First-principles data

formula; symmetry; case; functional; E_surf [J m-2]
TaVC; P2_1/m, #11; (101) slab; DFT-r2SCAN; 2.8